With phonons alone in PBEsol, at 300 K, we obtain for CaCd3 (space group Pm-3m) an electron mean free path λ (300 K) of 5.8 nm. With r2SCAN+D4, we obtain for ScSF (space group C2/m) a ΔHf of -3.07 eV per atom. Calculations on H3O5LiSe (space group No. 1) with r2SCAN meta-GGA yield a V/N of 11.2 A^3/atom. With r2SCAN meta-GGA, we obtain for GaMgLi4 (space group No. 191) a V/N of 17.1 A^3/atom. With r2SCAN meta-GGA, we obtain for RbNaZn2P2 (space group Pmma) a static dielectric constant ε0 of 17.5. With r2SCAN meta-GGA, we obtain for AlHfRh2 (space group No. 225) a ρ of 11.13 g/cc, a formation energy ΔEcp relative to the most competing phases of -25 meV/atom and a D(EF) of 0.87 per eV per atom. Calculations on WPtO4 (space group No. 65) with r2SCAN+rVV10 yield a ΔHf of -1.46 eV per atom. With r2SCAN meta-GGA, we obtain for TlAgC2N2 (space group No. 123) a V/N of 20.9 A^3/atom.